Simulation summary

formula & symmetry & system & method & remark & result \\
\hline
hafnium disilicide & No. 63 & off-center O on Si's site, Wyckoff 4c site of Si, shortest interatomic distance 2.58 Å (to Si) & RPBE & not checked against measurements & formation energy above that of the most favorable O site, at the Hf-rich extreme where the formation energy of a native defect falls to zero 0.96 eV; formation energy above that of the most favorable O site, at the Si-rich extreme where the formation energy of a native defect falls to zero 1.42 eV; ΔE$_f$ relative to the most stable O site (midpoint chemical potentials) 0.96 eV \\
Pt2Al3 & P-3m1 & interstitial O & r²SCAN & not checked against measurements & formation energy above that of the most favorable O site, at the Pt-rich extreme where the formation energy of a native defect falls to zero 0.00 eV; formation energy above that of the most favorable O site, at the Al-rich extreme where the formation energy of a native defect falls to zero 2.57 eV; ΔE$_f$ relative to the most stable O site (midpoint chemical potentials) 1.27 eV \\